Computed values

At the PBEsol level, EuAgP in P63/mmc shows a DOS near E_F (about ±0.4 eV) of 2.275 states/eV per atom, a spin polarization around the Fermi energy of 97.32 % and a largest local spin magnetic moment μ_spin of 6.825 μB. According to PBEsol, the Pb_Ga defect (4-fold site) in Sr2Ni4Ga3Sn in C222 (on 1 of 9 sublattice sites) has a DOS near E_F (about ±0.4 eV) of 0.583 states/eV per atom. At the PBEsol level, the Co_Ni defect in Mn3Ni in Fmmm (on 1 of 8 sublattice sites) (remark: doubtful) shows a DOS near E_F (about ±0.4 eV) of 1.027 states/eV per atom, a spin polarization around the Fermi energy of 13.11 %, a total spin moment m_s of the cell of 8.836 μB and a largest local spin magnetic moment μ_spin of 1.712 μB. At the HSE06+D3(BJ) level, the Te_Se defect (site 1 of 4) in 4Ha-niobium diselenide (12.5% Te doping) shows a DOS near E_F (about ±0.4 eV) of 0.610 states/eV per atom. At the r²SCAN+D4+SOC level, Ga5Al7 in C2/m shows a DOS near E_F (about ±0.4 eV) of 0.376 states/eV per atom. At the r²SCAN+D3(BJ) level, a neutral N vacancy (next to 3 Sc and 3 Ti) in Sc5Ti3N8 in R-3m (32-atom cell) shows a DOS near E_F (about ±0.4 eV) of 0.273 states/eV per atom. According to HSE06, the Si_Sb defect in La2Ni4SbAs3 in P-4m2 (on 1 of 4 sublattice sites) has a DOS near E_F (about ±0.4 eV) of 0.390 states/eV per atom. At the r2SCAN level, Ti2Nb2CN3 in P4/mmm shows a DOS near E_F (about ±0.4 eV) of 0.430 states/eV per atom. At the LDA level, the Se_Ag^{×} defect (site 1 of 2) in Ag2CuAlSe4 in I-4 (32 atoms per supercell) shows a DOS near E_F (about ±0.4 eV) of 0.549 states/eV per atom. According to HSE06, a neutral Ti vacancy in Ti2MoRu in P4/mmm (32-atom cell) has a DOS near E_F (about ±0.4 eV) of 0.589 states/eV per atom. At the PBEsol level, the Sb_Si defect in HfRh4Zn2Si in P4/mmm (on 1 of 4 sublattice sites) shows a DOS near E_F (about ±0.4 eV) of 0.281 states/eV per atom. According to r2SCAN, the Pt_In defect (4-fold site) in In3S4 in I41/amd (on 1 of 12 sublattice sites) has a DOS near E_F (about ±0.4 eV) of 0.164 states/eV per atom. At the SCAN+rVV10 level, the Pb_Sb defect in CaPt7Sb2P2 in I4/mmm (on 1 of 4 sublattice sites) shows a DOS near E_F (about ±0.4 eV) of 0.349 states/eV per atom. At the r²SCAN+SOC level, the Ge_Si defect in LaRhSi in P213 (on 1 of 8 sublattice sites) shows a DOS near E_F (about ±0.4 eV) of 0.415 states/eV per atom. At the vdW-DF3-opt1 level, the Al_Pt defect (next to 4 Mg and 8 Pt) in MgPt6Ga in P4/mmm (on 1 of 24 sublattice sites) shows a DOS near E_F (about ±0.4 eV) of 0.621 states/eV per atom. At the HSE06 level, the Ge_Zn^{×} defect in Rh2ZnGe in Fm-3m (32 atoms per supercell) shows a DOS near E_F (about ±0.4 eV) of 0.404 states/eV per atom. According to PBEsol, the Ru_Ir defect in La2IrGe3 in P6/mmm (on 1 of 4 sublattice sites) has a DOS near E_F (about ±0.4 eV) of 0.478 states/eV per atom. At the r2SCAN level, Ca3Cu4 in R-3 shows a DOS near E_F (about ±0.4 eV) of 0.447 states/eV per atom. At the r²SCAN+rVV10 level, ZrTi7N8 in Cmmm shows a DOS near E_F (about ±0.4 eV) of 0.405 states/eV per atom. According to r²SCAN+SOC, LuPd2Si2 in I4/mmm has a DOS near E_F (about ±0.4 eV) of 0.450 states/eV per atom. At the LDA level, the W_Sc defect in ScRhAu2 in P4/mmm (on 1 of 8 sublattice sites) shows a DOS near E_F (about ±0.4 eV) of 0.468 states/eV per atom. At the r2SCAN level, In substituting for Sn in D019 Ti3Sn in P63/mmc (1 in 6) shows a DOS near E_F (about ±0.4 eV) of 1.096 states/eV per atom. According to HSE06, the H_i^{×} defect in HfPtGe in P31m (27 atoms per supercell) has a DOS near E_F (about ±0.4 eV) of 0.223 states/eV per atom. At the HSEsol level, TaNbWAl9 in Fmm2 shows a DOS near E_F (about ±0.4 eV) of 0.248 states/eV per atom.